Simulation summary

monoclinic HfO2, titanium substituting for hafnium (TiHf); r2SCAN with HSE06 band edges (remark: further charges may be stable; this method failed its lab check on such levels); (2−/1−) CTL below the CBM 0.57 eV
orthorhombic black P, hydrogen in an interstitial position (H_i); HSE06 hybrid DFT (remark: further charges may be stable); (1−/1+) CTL below the CBM 0.14 eV